First-principles data

a (001)-oriented RbLiF2 surface (C2/c, No. 15) (3.9 Å thin film) was studied in HSE06@PBE, where its IP equals 7.8 eV.